DFT results

| Compound | Symmetry | Case | Functional | Remark | Result | measured |
|---|---|---|---|---|---|---|
| molybdenum phosphide(10-10) surface | P63/mmc | 11.0 Å film | DFT-LDA | - | electronic DOS in a window of about ±0.2 eV centered on the Fermi energy 0.507 states/eV per atom | - |
| CdHgSTe | Pmm2 | - | MACE-MPA-0 (machine-learned potential) | - | enthalpy of formation -0.3 eV/atom | - |
| Ga4P3As | Amm2 | Ge replacing Ga (next to 2 As and 2 P), 1 in 16 | PET-MAD-S 1.6+D3(BJ) (machine-learned potential) | - | energy of substitution 1.0 eV | - |
| Si4O7N | P1 | close pair | PET-OMat-S (machine-learned potential) | - | E_int of the pair (< 0 for attraction) -0.406 eV | - |
| Al2Ni | P-3m1 | neutral Al-site vacancy, 27-atom cell, Ni-rich | GGA-PBEsol | - | ΔEf 1.4 eV | - |
| tetragonal SiS2 | I-42d | - | PBE0@PBE | - | calculated Eg^dir 4.558 eV | - |
| MoRe2Se4 | P1 | - | r²SCAN | - | a-axis lattice constant 6.728 Å; length of lattice vector b 6.731 Å; c 6.732 Å | - |
| MgZnSe2 | P3m1 | - | PBEsol+D3(BJ) | doubtful: it includes the strain energy of another functional's geometry | enthalpy of formation -0.8 eV/atom | - |
| Zn6SSe3Te2 | P3m1 | neutral Te-site vacancy (site 1 of 2), 36-atom cell, from the pure elements | GGA-PBE | - | ΔEf 2.4 eV | - |
| chalcopyrite copper indium sulfide | - | Co replacing Cu, 1 in 8 | PET-OMat-S+D3(BJ) (machine-learned potential) | - | energy of substitution 0.6 eV | - |
| t-platinum dibismuthide | - | Sn replacing Bi (site 2 of 3), 1 in 18 | r²SCAN | - | electronic DOS in a window of about ±0.4 eV centered on the Fermi energy 0.389 states/eV per atom | - |
| GaAlSb2 | R3m | - | GGA-PBE | - | calculated highest occupied to lowest unoccupied eigenvalue gap 0.157 eV | - |
| MgZn4S5 | - | (11-20) surface slab, about 8 Å thick (on the ordered crystal's own axes), with Te for the outermost S | HSE06@PBE | - | ionization energy 6.2 eV | - |
| MnAl | P4/mmm | (110) surface, 7.7 Å film | DFT-LDA | - | magnetic moment per atom 1.3 μ_B/atom | - |
| KCl | Pm-3m | Cs substituting for K, 1 in 16 | GGA-PBEsol | doubtful: it includes the strain energy of another functional's geometry | energy of substitution 0.0 eV | - |
| Cu3TaSeS3 | R3m | - | GGA-PBEsol | - | average volume per atom 20 Å³ per atom | - |
| CdHgZnTe3(100) surface | Imm2 | 6.7 Å film | r²SCAN | - | surface energy γ 0.3 J m-2 | - |
| In5AlN2Sb4 | Pm | Ge replacing In (site 3 of 5), 20% Ge | GGA-PBE | - | electronic DOS in a window of about ±0.4 eV centered on the Fermi energy 0.297 states/eV per atom | - |
| L10 NiFe(101) surface | - | 6.1 Å film | GGA-PBEsol | - | magnetic moment per atom 1.7 μ_B/atom | - |
| In2AsSb | P3m1 | (11-20) surface, 6.8 Å film | GGA-PBE | - | average distance from each atom to its closest neighbor 2.715 Å; z_max − z_min of the slab's atomic positions 5.238 Å; shortest interatomic distance 2.642 Å | - |
| beta-silicon nitride(0001) surface | P63/m | 5.9 Å film | SevenNet-0 (machine-learned potential) | - | surface energy γ 2.6 J m-2 | Si3N4 (phase not stated): mean surface energy = 1.8 J/m² (powder, clean, not oxidised) |
| Ge3C | P-4m2 | - | AM05 | - | average volume per atom 17 Å³ per atom | - |
| 2H-gallium(II) sulfide | - | free-standing 2D crystal, 2 layers | PBE+D3(BJ) | - | electron affinity χ 3.9 eV | - |
| AlB2-type yttrium disilicide | - | Hf replacing Y, 1 in 12 | GGA-PBEsol | - | energy of substitution 1.3 eV | - |
| BaCaW2O8 | I-4 | - | GGA-PBEsol | doubtful | direction-averaged hole mass mh (harmonic mean) 2.374 m0 | - |
| TaGe2 | - | (0001) film, about 9 Å thick | GGA-PBE | - | calculated electronic band gap 0.0 eV | - |
| LaIrP | I41md | (110) surface, 5.8 Å film | GGA-PBEsol | - | surface energy γ 1.2 J m-2 | - |
| WMo4C5(010) surface | Amm2 | 21.7 Å film | GGA-PBEsol | - | work function 4.3 eV | - |
| 2H-tungsten ditelluride | - | free-standing 2D crystal, 3 layers | optB88-vdW | - | cleavage energy Ecl 0.4 J m-2 | - |
| WMo3S4Se4 | P3m1 | neutral Se-site vacancy (site 3 of 4), 36-atom cell | PBE+D3(BJ) | - | calculated largest gap near EF 0.360 eV; calculated highest occupied to lowest unoccupied eigenvalue gap 0.360 eV | - |
| orthorhombic lanthanum tantalate(010) surface | - | 15.0 Å film | GGA-PBE | - | ionization energy 6.1 eV | - |
| C15 CaAl2 | Fd-3m | In substituting for Al, 1 in 16 | GGA-PBEsol | - | electronic DOS in a window of about ±0.4 eV centered on the Fermi energy 0.510 states/eV per atom | - |